DFT results

crystal	space group	system	functional	remark	result	observed
TiSe	P6_3/mmc	-	PBEsol+SOC	-	theoretical band-gap energy 0.00 eV	-
GaAl3Fe4Ge4	I4mm	-	hybrid DFT (HSE06)	-	longitudinal wave speed cL in a polycrystal 6.485 km s⁻¹; transverse sound velocity vt of the polycrystalline aggregate 3.800 km s⁻¹; θD from elastic constants 520.7 K	-
GaCu2BTe4	I-4	-	DFT (PBEsol)	doubtful	static εr 14.4	-
Zn5S3Te2	C2	-	PET-OMAD-S (machine-learned potential)	-	formation energy per atom -0.62 eV per atom	-
montroydite (HgO)	Pnma	(001) biaxial strain, ε = +1%	HISS	-	theoretical band-gap energy 3.24 eV	unstrained HgO (Pnma): band gap = 2.21 eV (300 K)
GaInZnS3Te	P1	-	DFT (PBEsol)	-	transverse sound velocity vt of the polycrystalline aggregate 2.160 km s⁻¹; θD from elastic constants 246.4 K	-
Ti2Zr3Mg	P4/mmm	-	PET-OMat-S (machine-learned potential)	-	formation energy per atom 0.02 eV per atom	-
fluorite-type In2Pt	-	-	PET-OMAD-S (machine-learned potential)	-	Hill-averaged shear modulus GH 26.67 GPa; E_Hill 73.39 GPa; elastic stiffness coefficient c11 131.5 GPa; elastic stiffness coefficient c12 82.11 GPa; elastic stiffness coefficient c44 28.08 GPa; highest Γ-point phonon frequency of the simulation cell 164.4 cm⁻¹	-
CoZn2MnSe4	P-42m	ε_[001] = -0.75%, uniaxial	DFT (PBEsol)	doubtful	theoretical band-gap energy 0.00 eV	-
ZrLi2KCsTe4	P2	-	DFT (r2SCAN)	-	static εr 10.9	-
Hg4Pb2STe5	P3m1	keeping the Cd2Hg4STe5 lattice	DFT (r2SCAN)	-	theoretical band-gap energy 0.00 eV	-
CaLa2CrO6	R-3	-	EV93	-	net magnetic moment μ 0.20 μ_B/atom	-
V5Pt	Cmmm	-	optB88-vdW	-	mean atomic volume 13.6 Å^3/atom	-
Al2NbTi	P4/mmm	-	DFT (PBEsol)	-	mean atomic volume 16.0 Å^3/atom	-
rock-salt CsBr	Fm-3m	-	DFT (PBEsol)	-	K0 13 GPa	CsBr (Pm-3m): bulk modulus = 15.92 GPa
V2MoMn	F-43m	-	DFT (r2SCAN)	-	mean density of states in a window of roughly ±0.2 eV centred on EF 0.560 states/eV per atom; average Fermi velocity 4.819 10⁵ m/s	-
InV3	Cmmm	-	DFT (r2SCAN)	-	density ρ 7.232 g/cm³; mean NN distance 2.544 angstrom; lattice parameter along the a axis 3.210 angstrom; unit-cell edge length b 4.516 angstrom; length of lattice vector c 8.478 angstrom; average nearest-neighbor distance at the 14-coordinate In site 3.000 angstrom	-
Zn3CdMg2O6	P3m1	-	MACE-MPA-0 (machine-learned potential)	-	lowest optical phonon frequency at Γ (imaginary shown as negative) 59.15 cm⁻¹	-
Al6P5As	Pmm2	-	DFT-LDA	-	mean atomic volume 20.5 Å^3/atom	-
Tl2SBr3Cl3	Fmm2	-	DFT-LDA	-	formation energy per atom -0.72 eV per atom	-
CuRh3	P4/mmm	keeping the Ag3Cu lattice	DFT (r2SCAN)	-	mean density of states in a window of roughly ±0.2 eV centred on EF 1.244 states/eV per atom	-
BiSb3Te4S2	Pm	-	r²SCAN+D3(BJ)	-	formation energy per atom -0.25 eV per atom	-
Ta7Zr	P4/mmm	-	r²SCAN+rVV10	-	mean atomic volume 18.4 Å^3/atom	-
V2Sn2CGe3	Pmm2	keeping the Sn2Si2CGe3 lattice	hybrid DFT (HSE06)	doubtful: the cell isn't fully relaxed	mean density of states in a window of roughly ±0.2 eV centred on EF 0.306 states/eV per atom; spin polarisation in the vicinity of the Fermi level -3.86 %; maximum local spin moment 2.439 μB	-